Crystal	Space group	Functional	Formation energy [eV/atom]
Ba2PbTiO6	Fm-3m	PBEsol	-2.5